PBE0-D3(BJ)//ωB97X-D3(BJ) gives the gas-phase dissociative electron attachment e⁻ + MoF(OH) → MoF⁻ + OH (remark: not checked against measurements; a ground state's spin is unsure) a thermochemical threshold energy at 0 K of 3.42 eV.
hybrid DFT (HSE06) predicts that HfO₂:(Sc,Ta) in the polar Pca2₁ phase, on 3.12% and 3.12% of cation sites respectively (stress-free, one quasi-random Hf30ScTaO64 cell) has a mean static permittivity (at fixed strain) of 21.1, a static permittivity along the long axis a (at fixed strain) of 18.6, a static permittivity along b (at fixed strain) of 22.9 and a static permittivity along the polar axis c (at fixed strain) of 21.8.
ωB97M-V/SMD//B3LYP-D4 gives H₃O⁺-mediated acid hydrolysis of SiCl₃-Cl at the silicon–chlorine bond in aqueous media (3 further explicit waters, etchant at 1 mol/L, associative path) (remark: this method missed its lab check; the change with temperature is unreliable; probably too high, as the hydronium must stay beside the bond) a Gibbs energy barrier at 80 °C (largest rise from the reactants or any minimum reached first) of 91.8 kJ/mol, a log10 of the Eyring rate per bond in s⁻¹ (80 °C, 1 mol/L of etchant) of -0.7, a Gibbs energy barrier at 160 °C (largest rise from the reactants or any minimum reached first) of 108.5 kJ/mol and a log10 of the Eyring rate per bond in s⁻¹ (160 °C, 1 mol/L of etchant) of -0.1.
DFT (r2SCAN) predicts that a F(O) center in zircon-type ZrSiO₄ (charge +1) (remark: such values missed their lab check; the frozen core may make Si's shifts 10 to 20% too large) has an initial-state Si 2p binding-energy shift from the perfect crystal (one atom 1.7 Å from the defect's centre) of 1.12 eV and an initial-state Si 2p binding-energy shift from the perfect crystal (one atom 3.2 Å from the defect's centre) of 0.28 eV.